When Mg4Zn3O7 (R3m, rhombohedral) is calculated with DFT (r2SCAN), the directional harmonic mean hole mass ⟨1/m_h*⟩⁻¹ is 1.256 m₀.
We ran PET-MAD-S 1.6+D3(BJ) (machine-learned potential) on β-indium monoselenide (+1% uniaxial strain along [0001]) and found that its V/N is 30 Å^3/atom.
When Zr2In (Cmcm) is calculated with DFT-PBEsol, the mean density of states in a window of roughly ±0.2 eV centred on E_F is 0.936 states/eV per atom.
We ran HSE12 on NbTiSe4 (Cmmm) and found that its theoretical band gap is 0.0 eV.
We ran DFT-PBEsol on Hf4Fe3Rh (P4/mmm) (remark: without LO-TO splitting) and found that its ω_max(Γ) is 228 1/cm.
Experiment gives unstrained MgGeP2 (sphalerite, F-43m) a band gap of 2.0 eV. When chalcopyrite magnesium germanium phosphide (+3% biaxial strain in the (001) plane, other dimensions held) is calculated with HSE12, the theoretical band gap is 2.3 eV.
When hexagonal close-packed ruthenium (+0.8% biaxial strain in the (0001) plane) is calculated with SCAN, the mean density of states in a window of roughly ±0.2 eV centred on E_F is 0.744 states/eV per atom, the mean carrier speed at the Fermi energy is 7.159 10⁵ m/s, the E_strain is 3.564 meV/atom and the average of the two in-plane principal stresses (tension taken as positive) is 5.423 GPa.
We ran r²SCAN+rVV10 on Sr3In2O6 (I4/mmm, tetragonal) and found that its median energy of optical excitations is 8.177 eV.
We ran DFT (r2SCAN) on CaPt2GaPb (P4/nmm) and found that its mean density of states in a window of roughly ±0.2 eV centred on E_F is 0.480 states/eV per atom.
We ran evGW@r²SCAN on Li2TiF6 (P42/mnm) (at 9 GPa) (remark: doubtful: differences from other cells or methods may come from unequal k-meshes, smearings or other settings) and found that its theoretical band gap is 11.1 eV.
We ran hybrid DFT (HSE06) on ZrNiSi2 (Pmn21, orthorhombic) and found that its mean density of states in a window of roughly ±0.2 eV centred on E_F is 0.203 states/eV per atom.
When B19 WIr (+1.2% uniaxial strain along [001]) is calculated with hybrid DFT (HSE06) (remark: doubtful), the mean carrier speed at the Fermi energy is 6.392 10⁵ m/s.
As measured, unstrained BiTe (tsumoite, hexagonal, P-3m1) has a density of 8.16 g/cm³. When BiTe (bismuth monotelluride) (Fm-3m, cubic) (-1.5% biaxial strain in the (001) plane) is calculated with DFT (r2SCAN), the mass per unit volume is 8.470 g/cm³, the average distance from each atom to its closest neighbor is 3.186 Å, the shortest Te–neighbor distance in the first coordination shell is 3.186 Å, the distance from Te to its farthest first-shell neighbor is 3.251 Å and the relative change in the (001) interplanar spacing is 0.521 %.
We ran TPSS on GeSi5 (P2/c, monoclinic) (remark: doubtful: it includes the strain energy of another functional's geometry) and found that its heat of formation is 0.0 eV per atom.
We ran DFT-PBEsol on Mg3GeO (Pm-3m) (remark: without LO-TO splitting) and found that its ω_max(Γ) is 419 1/cm.
We ran DFT-PBEsol on In6AlP2Sb5 (R3m, rhombohedral) and found that its V/N is 31 Å^3/atom.